Simulation summary

We ran r²SCAN with semicore states on an O atom (bonded to 1 In, 1 Ga and 1 Zn at 1.85 to 2.01 Å) in amorphous InGaZnO4 (defect-free, quenched sample 1) (remark: such values missed their lab check; a learned potential made the glass) and found that its quadrupole coupling C_Q of ¹⁷O is 5.22 MHz. We ran r²SCAN with semicore states on an O atom (bonded to 4 In at 2.14 to 2.21 Å) in a-In–Ga–Zn–O with cation ratio In:Ga:Zn = 3:1:1 (defect-free quenched configuration #1) (remark: such values missed their lab check; a learned potential made the glass) and found that its quadrupole coupling C_Q of ¹⁷O is 1.10 MHz. When an O atom (bonded to 2 In and 2 Zn; 3.49 Å from the defect) at interstitial H (charge -1; as H on metal; nearest metals Zn at 1.7 Å, Zn at 1.8 Å, Ga at 2.2 Å, Zn at 2.9 Å and Zn at 3.1 Å) in a-In–Ga–Zn–O with cation ratio In:Ga:Zn = 1:1:2 is calculated with HSE06 on r²SCAN geometries (remark: such values missed their lab check; a learned potential made the glass; usually not the lowest form at this charge; includes a lasting rearrangement of the glass; the sign means little, as η is near 1), the quadrupole coupling C_Q of ¹⁷O is 3.06 MHz. When an O atom (bonded to 4 In at 2.10 to 2.35 Å) in amorphous In-Ga-Zn oxide (In:Ga:Zn = 5:1:6) (defect-free, quenched sample 4) is calculated with r²SCAN with semicore states (remark: such values missed their lab check; a learned potential made the glass), the quadrupole coupling C_Q of ¹⁷O is 3.28 MHz. We ran LAK on r²SCAN geometries on an O atom (bonded to 1 In and 3 Zn at 1.91 to 2.19 Å) in a-In–Ga–Zn–O with cation ratio In:Ga:Zn = 2:1:1 (defect-free quenched configuration #7) (remark: such values missed their lab check; a learned potential made the glass) and found that its quadrupole coupling C_Q of ¹⁷O is 3.15 MHz. We ran HSE06 on r²SCAN geometries on an O atom (bonded to 2 In and 1 Ga; 2.52 Å from the defect) at interstitial H (charge -1; as H on metal; nearest metals In at 1.7 Å, In at 2.1 Å, Zn at 2.9 Å, Ga at 3.0 Å and In at 3.1 Å) in a-In–Ga–Zn–O with cation ratio In:Ga:Zn = 4:2:3 (remark: such values missed their lab check; a learned potential made the glass; usually not the lowest form at this charge) and found that its quadrupole coupling C_Q of ¹⁷O is 4.52 MHz. When an O atom (bonded to 1 In, 1 Ga and 2 Zn at 1.88 to 2.25 Å) in a-In–Ga–Zn–O with cation ratio In:Ga:Zn = 1:3:6 (defect-free quenched configuration #3) is calculated with HSE06 on r²SCAN geometries (remark: such values missed their lab check; a learned potential made the glass), the quadrupole coupling C_Q of ¹⁷O is -2.98 MHz. We ran LAK on r²SCAN geometries on an O atom (bonded to 2 Ga; 1.75 Å from the defect) at interstitial H (charge -1; as a hydroxyl; nearest metals Zn at 2.5 Å, Ga at 2.5 Å, Ga at 2.6 Å, Ga at 2.8 Å and Ga at 3.2 Å) in a-In–Ga–Zn–O with cation ratio In:Ga:Zn = 2:3:1 (remark: such values missed their lab check; a learned potential made the glass; metals trap two of the electrons, and in HSE06 such forms are almost never as stable as charge +1) and found that its quadrupole coupling C_Q of ¹⁷O is -5.74 MHz. When an O atom (bonded to 2 In and 1 Ga; 3.44 Å from the defect) at interstitial H (charge -1; as a hydroxyl; nearest metals In at 2.4 Å, In at 2.5 Å, In at 2.6 Å, Ga at 2.8 Å and In at 3.1 Å) in amorphous oxide of In and Ga in the atomic ratio 2:1 is calculated with LAK on r²SCAN geometries (remark: such values missed their lab check; a learned potential made the glass; the structure isn't a minimum in HSE06; it may ionize in a larger cell; metals trap two of the electrons, and in HSE06 such forms are almost never as stable as charge +1), the quadrupole coupling C_Q of ¹⁷O is 2.86 MHz. When an O atom (bonded to 4 Ga; 2.81 Å from the defect) at an O vacancy holding two H (charge 0; as two H on metals; the missing O was bonded to 3 Ga; nearest metals Ga at 1.8 Å, Ga at 2.0 Å, Ga at 2.4 Å, Ga at 2.8 Å and Zn at 3.2 Å) in a-In–Ga–Zn–O with cation ratio In:Ga:Zn = 1:4:1 is calculated with LAK on r²SCAN geometries (remark: such values missed their lab check; a learned potential made the glass), the quadrupole coupling C_Q of ¹⁷O is 2.46 MHz. We ran r²SCAN on an O atom (bonded to 2 In, 1 Ga and 1 Zn; 3.23 Å from the defect) at interstitial H (charge -1; as a hydroxyl; nearest metals In at 2.5 Å, In at 2.7 Å, Ga at 2.8 Å, In at 2.8 Å and In at 2.9 Å) in a-In–Ga–Zn–O with cation ratio In:Ga:Zn = 2:2:1 (remark: such values missed their lab check; a learned potential made the glass; metals trap two of the electrons, and in HSE06 such forms are almost never as stable as charge +1) and found that its quadrupole coupling C_Q of ¹⁷O is 2.57 MHz and its field-gradient asymmetry η is 0.61. We ran LAK on r²SCAN geometries on an O atom (bonded to 4 Zn; 3.27 Å from the defect) at interstitial H (charge -1; as a hydroxyl; nearest metals Zn at 2.2 Å, Zn at 2.3 Å, In at 2.5 Å, Zn at 2.7 Å and Zn at 2.9 Å) in a-In–Ga–Zn–O with cation ratio In:Ga:Zn = 1:1:4 (remark: such values missed their lab check; a learned potential made the glass; metals trap two of the electrons, and in HSE06 such forms are almost never as stable as charge +1; includes a lasting rearrangement of the glass) and found that its quadrupole coupling C_Q of ¹⁷O is -1.27 MHz. When an O atom (bonded to 2 In and 1 Ga; 3.19 Å from the defect) at an O vacancy (charge 0; the missing O was bonded to 1 In and 2 Ga; nearest metals In at 1.6 Å, Ga at 1.7 Å, Ga at 2.1 Å, Ga at 3.5 Å and Ga at 3.7 Å) in a-In–Ga–Zn–O with cation ratio In:Ga:Zn = 1:2:1 is calculated with HSE06 on r²SCAN geometries (remark: such values missed their lab check; a learned potential made the glass), the quadrupole coupling C_Q of ¹⁷O is 4.16 MHz. When an O atom (bonded to 2 In and 2 Ga; 3.60 Å from the defect) at interstitial H (charge +1; as a hydroxyl; nearest metals In at 2.4 Å, In at 2.6 Å, In at 2.7 Å, Zn at 2.7 Å and In at 3.1 Å) in a-In–Ga–Zn–O with cation ratio In:Ga:Zn = 4:1:1 is calculated with r²SCAN (remark: such values missed their lab check; a learned potential made the glass), the quadrupole coupling C_Q of ¹⁷O is 4.08 MHz and the field-gradient asymmetry η is 0.64. We ran HSE06 on r²SCAN geometries on an O atom (bonded to 1 In and 2 Zn; to 1 In and 3 Zn without the defect; 2.97 Å from the defect) at an O vacancy (charge 0; the missing O was bonded to 3 In and 1 Zn; nearest metals In at 2.0 Å, In at 2.4 Å, Zn at 2.6 Å, In at 2.8 Å and Zn at 3.4 Å) in amorphous oxide of In and Zn in the atomic ratio 1:1 (remark: such values missed their lab check; a learned potential made the glass) and found that its quadrupole coupling C_Q of ¹⁷O is 4.36 MHz. When an O atom (bonded to 4 In; 2.81 Å from the defect) at an O vacancy (charge +2; the missing O was bonded to 3 In and 1 Zn; nearest metals In at 2.4 Å, In at 2.5 Å, In at 2.6 Å, Zn at 2.8 Å and In at 3.5 Å) in a-In–Ga–Zn–O with cation ratio In:Ga:Zn = 3:1:2 is calculated with r²SCAN (remark: such values missed their lab check; a learned potential made the glass), the quadrupole coupling C_Q of ¹⁷O is 2.93 MHz and the field-gradient asymmetry η is 0.52.